We ran HSE06 on Pb on the Fe site (site 2 of 2) in Fe₃O₄ (Amm2) (1-in-18 replacement) and found that its electronic density of states near the Fermi level (within about 0.4 eV) is 0.045 states/eV per atom, its spin polarization near the Fermi level is -61.30 %, its total spin moment m_s of the cell is 6 μ_B and its maximum atom-resolved spin moment is 4.123 μ_B.
When a neutral Ru vacancy (next to 6 Co, 1 Nb, 2 Ru and 3 Ta) in Ta2NbRu4Co5 (Pm) (24-atom cell) is calculated with rVV10, the electronic density of states near the Fermi level (within about 0.4 eV) is 1.154 states/eV per atom.
We ran r2SCAN+rVV10 on ZnCo₄Sc (F-43m) and found that its electronic density of states near the Fermi level (within about 0.4 eV) is 0.876 states/eV per atom, its spin polarization near the Fermi level is -53.58 % and its maximum atom-resolved spin moment is 1.756 μ_B.
When MgSn2HgTe4 (P2/m) is calculated with PBEsol, the electronic density of states near the Fermi level (within about 0.4 eV) is 0.310 states/eV per atom.
When I on the Se site (site 2 of 4) in WTa₂Se₄Te₂ (P3m1) (1-in-16 replacement) is calculated with v2-sregTM (remark: doubtful: the cells may differ in a second way, such as a distortion that only some of them made, so their differences needn't come from the stated change), the electronic density of states near the Fermi level (within about 0.4 eV) is 0.440 states/eV per atom.
We ran PBEsol on a neutral Ta-on-V antisite in Ta2VRu5 (Pbam) (32-atom cell) and found that its electronic density of states near the Fermi level (within about 0.4 eV) is 0.561 states/eV per atom.
When CuBa₂N₂ (I4/mmm) is calculated with HSE06, the electronic density of states near the Fermi level (within about 0.4 eV) is 0.508 states/eV per atom.
When In substituting for Zn in Zr5Zn (P4/mmm) (25% In) is calculated with r2SCAN+SOC, the electronic density of states near the Fermi level (within about 0.4 eV) is 1.119 states/eV per atom.